First-principles data

LAK on r²SCAN geometries predicts that an O atom (neighbours Zn at 1.89 Å (which has 4 O), Ga at 1.89 Å (5 O), In at 2.20 Å (6 O), In at 2.49 Å (5 O); 3.98 Å from the defect) at an O vacancy holding one H (charge +1; as H on metal; the missing O was bonded to 3 In and 1 Zn; nearest metals Zn at 2.1 Å, In at 2.1 Å, In at 2.6 Å, In at 2.8 Å and Ga at 3.0 Å) in amorphous InGaZnO4 (remark: such values missed their lab check; a learned potential made the glass; the structure isn't a minimum in HSE06) has a ¹⁷O QCC (C_Q) of -2.73 MHz and a quadrupolar asymmetry of 0.65.